First-principles data

At the r2SCAN+rVV10 level, the ZrO2(111) [Fm-3m]/HfS2 monolayer interface (remark: an idealized interface; this method failed its lab check) shows an inverse interface capacitance with frozen ions of 7.0 m²/F and an added equivalent oxide thickness with frozen ions of 2.4 Å.
At the r2SCAN+rVV10 level, I-42d SiO2(001), distorted by relaxation, on Fm-3m NbN(100) (remark: carriers leaked into the film; an idealized interface; this method failed its lab check) shows an inverse interface capacitance with frozen ions of 2.9 m²/F and an added equivalent oxide thickness with frozen ions of 1.0 Å.
According to r2SCAN+rVV10, the Al2O3(0001) [R-3c]/Pt(111) [Fm-3m] interface, which rearranged (remark: an idealized interface; this method failed its lab check) has an inverse interface capacitance with frozen ions of -1.6 m²/F and an added equivalent oxide thickness with frozen ions of -0.6 Å.
At the r2SCAN+rVV10 level, Pnma SrHfO3(101) on P63/mmc Ru(10-10) (remark: an idealized interface; this method failed its lab check) shows an inverse interface capacitance with frozen ions of -0.6 m²/F and an added equivalent oxide thickness with frozen ions of -0.2 Å.
At the r2SCAN+rVV10 level, the HfO2(010) [Pbca]/MoO2(100) [P42/mnm] interface, which rearranged (remark: an idealized interface; this method failed its lab check) shows an inverse interface capacitance with frozen ions of 2.8 m²/F and an added equivalent oxide thickness with frozen ions of 1.0 Å.
According to r2SCAN+rVV10, the ScAl3N4(010) [Cm]/WC(11-20) [P-6m2] interface (remark: an idealized interface; this method failed its lab check) has an inverse interface capacitance with frozen ions of -0.8 m²/F and an added equivalent oxide thickness with frozen ions of -0.3 Å.
According to r2SCAN+rVV10, the SrF2(111) [Fm-3m]/InSe monolayer interface (remark: an idealized interface; this method failed its lab check) has an inverse interface capacitance with frozen ions of 7.5 m²/F and an added equivalent oxide thickness with frozen ions of 2.6 Å.
According to r2SCAN+rVV10, the ZrO2(101) [P42/nmc]/Al(111) [Fm-3m] interface (remark: an idealized interface; this method failed its lab check) has an inverse interface capacitance with frozen ions of -1.2 m²/F and an added equivalent oxide thickness with frozen ions of -0.4 Å.
According to r2SCAN+rVV10, the YScO3(100) [Pnma]/NiSi2(110) [Fm-3m] interface (remark: an idealized interface; this method failed its lab check) has an inverse interface capacitance with frozen ions of 0.5 m²/F and an added equivalent oxide thickness with frozen ions of 0.2 Å.